First-principles data

| Crystal | Space group | Case | Method | Remark | Result | expt. |
|---|---|---|---|---|---|---|
| CrPt5P | P4/mmm | antimony dopant on a chromium site (Sb_Cr), 1 in 4 | r2SCAN+rVV10 | doubtful: it includes the strain energy of another functional's geometry | substitution energy 0.7 eV | - |
| Fe4Pt | I4/m | - | r2SCAN+rVV10 | - | net spin moment 2.4 Bohr magnetons per atom | - |
| FrRb2Au3Bi2 | R-3m | germanium dopant on a bismuth site (Ge_Bi), 1 in 8 | r2SCAN | doubtful: the moment doesn't fit the electron count, so bands are partly filled on this k-mesh | calculated largest Eg near the Fermi energy 0.440 eV; calculated energy of the lowest unoccupied state relative to the highest occupied state 0.000 eV | - |
| Au2Sn2Sb | Cmc21 | - | r2SCAN | - | lattice constant a 4.364 angstrom; b 13.00 angstrom; lattice constant c 9.472 angstrom; density 9.307 g/cc; nearest-neighbor distance averaged over all atoms 2.756 angstrom; shortest nearest-neighbor distance 2.744 angstrom | - |
| Rb2NbCl4Br2 | I4/mmm | - | LDA+SOC | - | D(E) averaged from about 0.4 eV below to about 0.4 eV above EF 0.751 states/eV per atom | - |
| BaMgAu2 | R-3m | - | BEEF-vdW | - | D(E) averaged from about 0.2 eV below to about 0.2 eV above EF 0.490 states/eV per atom; mean carrier speed at the Fermi energy 6.201 10⁵ m/s | - |
| LaYSbBi | R3m | selenium dopant on an antimony site (Se_Sb), 1 in 7 | WC | - | D(E) averaged from about 0.4 eV below to about 0.4 eV above EF 0.188 states/eV per atom | - |
| La2YAlO6 | R-3 | calcium dopant on an yttrium site (Ca_Y), 1 in 4 | r2SCAN | doubtful | net spin magnetisation per cell 0.374 μB; highest spin magnetic moment among all atomic sites 0.020 μB | - |
| HfSnSe4 | P-3m1 | indium dopant on a hafnium site (In_Hf), 1 in 4 | r2SCAN+rVV10 | doubtful: it includes the strain energy of another functional's geometry | substitution energy 3.9 eV | - |
| Sr2Au6Ge3 | P31m | - | HSE06 | - | D(E) averaged from about 0.4 eV below to about 0.4 eV above EF 0.340 states/eV per atom | - |
| PbTaNbV2O11 | R3m | - | rSCAN | - | median energy of optical transitions 6.432 eV | - |
| Ag2Cr3TaS8 | R-3m | neutral silver antisite on the sulfur site (Ag_S) (next to 1 Ag and 3 Cr), 28-atom cell | r2SCAN | - | D(E) averaged from about 0.4 eV below to about 0.4 eV above EF 0.185 states/eV per atom; spin polarisation near the Fermi level -35.13 %; net spin magnetisation per cell 17 μB; highest spin magnetic moment among all atomic sites 3.016 μB | - |
| RbLiPbCl6(11-20) | P312 | 13.2 Å film | HSE06 | - | E_vac − E_CBM 5.9 eV | - |
| Sc2S3 | P-3m1 | atomically thin sheet, 1 layer | LDA | doubtful: it includes the strain energy of another functional's geometry | heat of formation -2.0 eV atom⁻¹ | - |
| Sc6CrTe2 | P-62m | sulfur dopant on a tellurium site (S_Te), 1 in 6 | PBEsol+DMFT | - | maximum long-time d-shell magnetic moment in the paramagnetic phase 0.398 μB; largest unscreened (instantaneous) d-shell local moment 2.181 μB | - |
| SiAs | - | atomically thin sheet | HISS+SOC | - | ionization energy 6.2 eV | - |
| Y6Rh5Ga | C2/m | neutral gallium antisite on the rhodium site (Ga_Rh) (site 3 of 3), 24-atom cell | r2SCAN | - | D(E) averaged from about 0.4 eV below to about 0.4 eV above EF 0.521 states/eV per atom | - |
| Sr3MgIn2 | P4/mmm | (110) surface, 5.7 Å film | r2SCAN | - | D(E) averaged from about 0.2 eV below to about 0.2 eV above EF 0.933 states/eV per atom | - |
| rutile VO2(100) | - | 6.8 Å film | PBEsol+U | - | calculated bandgap 0.0 eV | bulk VO2 (P21/c): band gap = 0.6 eV |
| La2Co3PtAs4 | P-4m2 | neutral cobalt antisite on the lanthanum site (Co_La), 30-atom cell | SOGGA | - | D(E) averaged from about 0.4 eV below to about 0.4 eV above EF 0.689 states/eV per atom; spin polarisation near the Fermi level -16.60 %; net spin magnetisation per cell 5.534 μB; highest spin magnetic moment among all atomic sites 1.430 μB | - |
| Ba2PbB6O12 | R-3 | neutral Ba vacancy, 42-atom cell, from the pure elements | PBEsol | - | formation enthalpy 7.8 eV | - |
| AsTe2 | C2/m | Cl substituting for Te (3-fold site), 1 in 24 | LDA | - | calculated energy of the lowest unoccupied state relative to the highest occupied state 0.000 eV | - |
| Zn6S5Se | P31m | neutral Zn vacancy (site 2 of 3), 36-atom cell | r2SCAN+D4 | doubtful: the moment doesn't fit the electron count, so bands are partly filled on this k-mesh | net spin magnetisation per cell 1.619 μB; highest spin magnetic moment among all atomic sites 0.287 μB | - |
| CaAgAsO4 | Cmcm | silicon dopant on an arsenic site (Si_As), 1 in 4 | HSE06 | - | calculated largest Eg near the Fermi energy 2.579 eV; calculated energy of the lowest unoccupied state relative to the highest occupied state 0.000 eV; net spin magnetisation per cell 1 μB; highest spin magnetic moment among all atomic sites 0.131 μB | - |
| Ir2NiGe4 | - | (001) film, about 11 Å thick (on the ordered crystal's own axes) | optB88-vdW | - | D(E) averaged from about 0.2 eV below to about 0.2 eV above EF 0.544 states/eV per atom | - |
| Pt5PdAg2 | C2/m | neutral Pt vacancy (next to 4 Pd and 8 Pt), 32-atom cell, from the pure elements | PBEsol | - | formation enthalpy 1.2 eV | - |
| In2GaAl4P7 | Cm | neutral vacant indium site (Va_In) (site 1 of 2), 28-atom cell, from the pure elements | HSE06 | doubtful: it includes the strain energy of another functional's geometry | formation enthalpy 4.9 eV | - |
| Ba2LuBiO6 | R-3 | zirconium dopant on a bismuth site (Zr_Bi), 1 in 4 | PBEsol | - | net spin magnetisation per cell 0.999 μB; highest spin magnetic moment among all atomic sites 0.105 μB | - |
| NiHfAs2 | - | (001) thin film, about 13 Å thick (on the ordered crystal's own axes), with Sb for the outermost As | HSE06 | - | work function 4.5 eV | - |
| Ga5N2As2Sb | R3m | germanium dopant on an arsenic site (Ge_As) (site 1 of 2), 1 in 8 | MS1 | doubtful: the moment doesn't fit the electron count, so bands are partly filled on this k-mesh | net spin magnetisation per cell 0.558 μB; highest spin magnetic moment among all atomic sites 0.126 μB | - |
| BaPtZnIn(11-20) | R3m | 6.7 Å film | r2SCAN+SOC | - | surface energy σ 0.7 J/m^2 | - |
| Pd4P(001) | I41/a | 8.3 Å film | HSE06 | doubtful: it includes the strain energy of another functional's geometry | surface energy σ 1.4 J/m^2 | - |